Ag$_{2}$AuS$_{4}$V (I$\bar{4}$2m, No. 121), (100) face, d$_{slab}$ = 8.3 Å by r2SCAN -> surface energy per unit area 0.26 J m⁻²
B$_{2}$CNi$_{2}$Y (I4/mmm, No. 139), (100) face, d$_{slab}$ = 3.5 Å by r2SCAN -> surface energy per unit area 2.29 J m⁻²
HfMoSb4 (Cm), (010) surface, 9.0 Å film by LDA (remark: doubtful: it includes the strain energy of another functional's geometry) -> surface energy per unit area 1.48 J m⁻²
AgPd$_{2}$Sb (Fm$\bar{3}$m, No. 225), (110) face, d$_{slab}$ = 11.4 Å by PET-MAD-S 1.6 (machine-learned potential) -> surface energy per unit area 0.85 J m⁻²